First-principles data

tetragonal Mg2 Si2 Y1 (P4/mmm, #123) was studied in r²SCAN (remark: without LO-TO splitting), where its top zone-centre optical mode equals 486 1/cm.

trigonal As2 Mg2 Zn1 (P3m1, #156) (-0.75% (0001) biaxial strain) was studied in GGA-PBEsol, where its strain energy equals 1.065 meV per atom and its mean in-plane stress σ∥ (positive = tensile) equals -1.096 GPa.

Within GGA-PBEsol, trigonal Li2 N2 Sn1 (P-3m1, #164) is found to have a lowest optical phonon frequency at Γ (imaginary shown as negative) of 254.0 1/cm, a ⟨ε∞⟩ of 6.352, a mean long-wavelength refractive index of 2.520 and an optical birefringence (extraordinary minus ordinary) of -0.320.

Within MACE-MPA-0 (machine-learned potential), trigonal Ga1 Sb1 Sn1 (P-3m1, #164) (uniaxially strained by +3% along [1-100]) is found to have a strain energy of 3.734 meV per atom and an axial stress under uniaxial loading (tensile positive) of 1.242 GPa.